At the SevenNet-l3i5 (machine-learned potential) level, Mg substituting for Ag in stannite Ag2CdGeSe4 (space group I-42m) (1 in 8) shows a substitution energy of -2.01 eV. According to DFT (LDA), the (010) surface of Ag2CdSiSSe3 (space group Cm, monoclinic) (slab thickness = 12.2 Å) (remark: doubtful: it includes the strain energy of another functional's geometry) has a surface energy σ of 0.53 J m⁻². According to DFT-PBEsol, the (10-10) surface of La3Rh2CuIn3 (space group P-62m, hexagonal) (slab thickness = 19.5 Å) has a work function Φ of 2.76 eV. At the DFT-PBEsol level, EuFCl (space group P4/nmm) shows a largest single-site spin moment (m_max) of 6.787 Bohr magnetons.